Simulation summary

At the rev-vdW-DF2 level, Al(CH3)2Cl(ads) → Al(CH3)2(ads) + Cl(ads) on the Rh(211) surface (remark: this method puts whole depositions too far uphill) shows a reaction energy relative to isolated adsorbed species, without coadsorbate interactions of -0.58 eV. According to r²SCAN+rVV10//rev-vdW-DF2, SiHF3(ads) → SiF3(ads) + H(ads) on the Mo(111) surface (remark: not checked against measurements) has a reaction energy relative to isolated adsorbed species, without coadsorbate interactions of -2.23 eV. According to optB88-vdW//rev-vdW-DF2, the reaction Ru(chd)(CO)3* → Ru(cyclo[CH2CHCHCHCHCH])(CO)3* + H* on Ru(10-11) (chd: 1,3-cyclohexadiene) (remark: this method puts whole depositions too far uphill) has a reaction energy relative to isolated adsorbed species, without coadsorbate interactions of -0.45 eV. At the RPBE//rev-vdW-DF2 level, NiCl2(ads) → NiCl(ads) + Cl(ads) on Ni-terminated δ-Ni2Si(100) (axes b < a < c) (remark: this method puts whole depositions too far uphill) shows a reaction energy relative to isolated adsorbed species, without coadsorbate interactions of -0.12 eV. At the HSE06-D3(BJ)//r²SCAN+rVV10 level, the reaction O-H* + IiPr → O* and (IiPr·H)* (IiPr = 1,3-diisopropylimidazol-2-ylidene) on methylated a-SiO2 (SiOCH model) with 2.8 Si-CH3 and 1.4 OH per nm² (A = 1.45 nm² per cell) (remark: not checked against measurements; one patch of a glass that a learned potential made; the slab may have a lower form) shows a reaction energy from the separated reactants to the adsorbed products of -1.64 eV. At the HSE06-D3(BJ)//r²SCAN+rVV10 level, the etch step (*Ge)(*Si)(*SiCl)SiCl → the surface without it + SiCl2(g) (SiCl2 leaving, with its neighbour's Cl; Ge in place of one of the site's Si neighbours) on silicon (100)-(2×1) with a single chlorine on each dimer atom (surface area of 1.18 nm² per cell) (remark: r2SCAN+rVV10 missed its lab check on desorption; for the first to leave a perfect terrace) shows a ΔE to the separated products of 5.62 eV and a desorption energy (E_des) of the gas-phase product of 0.80 eV. At the RPBE//rev-vdW-DF2 level, the surface reaction CH2C(O)CHCCH(ads) → CH2C(O)CHCC(ads) + H(ads) on ScSi(010) with mixed Sc/Si termination (c < a < b) (remark: not checked against measurements) shows a reaction energy relative to isolated adsorbed species, without coadsorbate interactions of 0.19 eV. According to ωB97M-V//r²SCAN+rVV10, the reaction N-H* + Mo(NtBu)2(NMe2)2 → N-Mo(NtBu)2(NMe2)* + HNMe2 (Mo(NtBu)2(NMe2)2 = bis(tert-butylimido)bis(dimethylamido)molybdenum) on amorphous Si3N4 with 4.3 NH2 and 4.3 NH per 100 Å² of surface (A = 2.33 nm² per cell) (remark: not checked against measurements; its edge-sharing tetrahedra may be unusually reactive; one patch of a glass that a learned potential made; the gaseous product is hardly bound there; the slab has a lower form) has a reaction energy from the separated reactants to the adsorbed products of -0.79 eV.